Formula	Symmetry	Case	Method	Result
AsSe2	C2/m, no. 12	freestanding sheet, 3-layer	r²SCAN+D3(BJ)	electron effective mass 0.27 electron masses
Y2ZrCo2	Immm	(100) surface, 7.5 Å film	vdW-DF-C09	work function 2.56 eV